Computed values

formula  symmetry  functional  result
TaCo3  I4/mmm  r2SCAN meta-GGA  modulus of the Ta atomic spin moment with SO coupling 0.24 μB; spin contribution to the total magnetic moment with SOC 2.61 μB per formula unit
SrCaY2S4  P2/m  r2SCAN meta-GGA  unscreened Drude plasma energy 4.51 eV; minimum principal-axis bare plasma energy ħω_p,min 3.79 eV; first (lowest) plasmon energy 2.19 eV; energy width of the transparent range above the plasmon 1.77 eV; quasi-static Q_LSPR (−ε1/ε2) at 633 nm 1.0; solar absorptance αs (opaque) 47 %